Computed values

According to r2SCAN, VNi2Si2 (space group I4/mmm) has a formation energy from the elements of -0.42 eV/atom.
At the rVV10 level, ZnC₂N₂S₂ (space group C2/m, #12) (remark: without LO-TO splitting) shows an ω_max(Γ) of 2108 cm^-1.
According to PBEsol, BiCuSeTe (space group R-3m) has a cell volume per atom of 26.4 Å³/atom.
According to PBEsol, Ga₂BNP₂ (space group Cm, #8) has a Hill-averaged shear modulus GH of 86.18 GPa, a Young's modulus E in the Hill approximation of 212.1 GPa, a Poisson's ratio νH in the Hill approximation of 0.231, an empirically predicted hardness HV of 13.01 GPa and a vL (polycrystal) of 7.426 km s⁻¹.
According to sX-LDA, BeHgMg2Se4 (space group R3m) has a calculated bandgap energy of 1.44 eV.
At the PBEsol level, NiLaGe (space group I4₁md, #109) shows a cell volume per atom of 20.4 Å³/atom.
According to PBEsol+SOC, Zn₃CdSeTe₃ (space group Pmm2, #25) has a harmonic mean of the directional hole effective masses of 0.116 m0.
According to HSE06, AgYP (space group P-6m2, #187) has a B0 of 97 GPa.
According to r2SCAN, NaLuPo2 (space group R-3m) has a calculated bandgap energy of 1.41 eV.
According to PBEsol, Al₂Li₂TeSe₃ (space group C2, #5) has a cell volume per atom of 24.4 Å³/atom.
According to MACE-MPA-0 (machine-learned potential), In₂Cu₂IrPdZr₂ (space group P-4m2, #115) has a formation energy from the elements of -0.44 eV/atom.
At the PBEsol level, SrNa₂SbF (space group P4/mmm, #123) shows a lowest ω_opt(Γ) (< 0 if imaginary) of 77.71 cm^-1.
At the PBEsol level, wolframite-type magnesium molybdate (remark: doubtful: two programs disagree under PBEsol) shows an average κL at 300 K of 6.286 W m⁻¹ K⁻¹ and an orientation-averaged phonon thermal conductivity at 300 K for isotopically pure material of 6.383 W m⁻¹ K⁻¹.
At the HSE12s level, AlGa₅Ag₂ (space group I4/mmm, #139) shows an electronic DOS in a window of about ±0.2 eV centered on the Fermi energy of 0.369 states/eV per atom.
According to r²SCAN+rVV10, Al₂Co₃Ge (space group Cmmm, #65) (constrained to the Co₃Ga₂Ge lattice) has an electronic DOS in a window of about ±0.2 eV centered on the Fermi energy of 0.318 states/eV per atom, a spin polarization ratio near the Fermi energy of 39.75 % and a largest single-site spin moment (m_max) of 0.692 Bohr magnetons.
At the r2SCAN level, InKCl₃ (space group R3, #146) ((0001) biaxial strain, ε∥ = +1%, ε⊥ = 0) shows a mean NN distance of 2.721 angstrom, a min. Cl–1NN distance of 2.528 angstrom and a longest Cl bond length in the first coordination shell of 2.572 angstrom.
At the WC level, HgPb₄SSe₄ (space group R3m, #160) (remark: doubtful: it includes the strain energy of another functional's geometry) shows a formation energy from the elements of -0.26 eV/atom.
According to LDA, CuCaTeF (space group P4/nmm, #129) ((001) biaxial strain, ε∥ = +1.5%, ε⊥ = 0) has an E(ε) − E(0) of 4.012 meV per atom and an average of the two in-plane principal stresses (tension taken as positive) of 2.313 GPa.
At the PBEsol level, CuGeF₆ (space group P-1, #2) (-0.5% isotropic strain within the (001) plane) (remark: without LO-TO splitting) shows an ω_max(Γ) of 638 cm^-1.
At the HSE03 level, Al₃TaZr₅C₃ (space group Cm, #8) shows a cell volume per atom of 16.6 Å³/atom.
According to PET-OMAD-S (machine-learned potential), Ta4Ru3Al (space group P4/mmm) has a cell volume per atom of 15.8 Å³/atom.
At the PET-MAD-S 1.6 (machine-learned potential) level, ZnPd₇ (space group Fm-3m, #225) shows a vL (polycrystal) of 4.492 km s⁻¹, a polycrystalline shear wave velocity of 2.027 km s⁻¹ and a Debye temperature derived from elastic moduli of 278.0 K.
At the r²SCAN+rVV10+SOC level, GaAlAs2 (space group R3m) shows a calculated lowest direct bandgap of 1.423 eV.
According to PET-MAD-S 1.6 (machine-learned potential), AgIn2PSe2 (space group I-4m2) (+1% biaxial strain in the (001) plane, other dimensions held) has a lowest ω_opt(Γ) (< 0 if imaginary) of 33.17 cm^-1.
At the PET-MAD-S 1.6 (machine-learned potential) level, V₃Ti (space group P4/nmm, #129) shows a B0 of 113 GPa.
According to LDA, KNbO3 (space group Amm2) (+0.8% biaxial strain in the (010) plane) has an average electronic part of the relative permittivity of 5.359 and a polarization-averaged long-wavelength refractive index of 2.315. Experimentally, unstrained KNbO3 (Amm2) has an electronic permittivity of 4.5 (single crystal, at 1060 nm, square of refractive index at 1.06 um) and a refractive index of 2.2 (single crystal, at 633 nm).
According to PET-OMAD-S (machine-learned potential), InHf₃ (space group Fmmm, #69) has a cell volume per atom of 21.1 Å³/atom.
At the r2SCAN level, MnAu2Ga (space group Fm-3m) (-1.2% uniaxial strain along [110]) shows a lowest ω_opt(Γ) (< 0 if imaginary) of 71.86 cm^-1.
At the r2SCAN level, Ba₂SiGeSe₆ (space group C2, #5) shows a highest Γ-point phonon frequency of the simulation cell of 463.2 cm^-1.
According to r2SCAN, NiRh2Zn3 (space group P4/mmm) has a c-axis resistivity–mean free path product of 13.79 10⁻¹⁶ Ω m².
At the PET-MAD-S 1.6 (machine-learned potential) level, Al₄CuRu (space group P4/mcc, #124) (remark: doubtful) shows an elastic stiffness coefficient c44 of 51.58 GPa, a Poisson's ratio νH in the Hill approximation of 0.269, a vL (polycrystal) of 6.580 km s⁻¹, a polycrystalline shear wave velocity of 3.701 km s⁻¹ and a Debye temperature derived from elastic moduli of 482.2 K.
At the PBEsol level, AlIn₄PAs₄ (space group Imm2, #44) (pressure: 1.5 GPa) shows a lowest ω_opt(Γ) (< 0 if imaginary) of 42.03 cm^-1.